Simulation summary

## β-Si3N4, iridium on the silicon site, net spin 1 μB at charge -2 and 0 μB at charge -3, in a metastable form at charge -2
DFT (r2SCAN) results
remark: the spin is unsure; one vibration describes it poorly; such barriers missed their lab check, and real ones can be far lower
classical capture barrier from the configuration-coordinate curves (electron capture at charge -2): 0.10 eV
Marcus capture barrier (electron capture at charge -2): 0.00 eV
Marcus capture barrier (hole capture at charge -3): 1.17 eV

## face-centered cubic Co, substitutional copper atom
RPBE results
remark: this method missed its lab check
isotropic principal value of the elastic dipole (positive if it expands the crystal): 1.2 eV